First-principles data

formula  symmetry  system  method  ²⁷Al quadrupolar coupling constant [MHz]  spin density integrated over the atom's Voronoi cell [electrons]
wurtzite AlN  P6_3mc, No. 186  O-Si pair (O_N–Si_Al), charge -1, spin 1/2, about Cs symmetry, nucleus: Al with 1 O at 1.82 Å and 3 N at 1.90 to 1.98 Å, 2.87 Å from the atom with the most spin, mean of 2 alike  r2SCAN on HSE06 geometries  -3.51  0.124